Simulation summary

With r2SCAN molecular dynamics, we obtain for the N primary knock-on atom (PKA) in boron nitride (space group F-43m, cubic) (PKA coordinated by 4 B, 184-atom supercell, 0 K, recoil direction [-0.2 -1 -0.57], 29° from the direction to a bonded neighbor, impact parameter 0.8 Å with the B atom 1.4 Å ahead, single trajectory, PKA energy 35.7 eV) a number of surviving B vacancies of 0.00, a number of surviving N vacancies of 1, a final count of defect atoms (interstitials + shifted atoms + antisites) of 2, a number of replacement atoms (excluding antisites) of 0.00 and a final distance of the primary recoil atom from its original lattice site of 2.2 Å.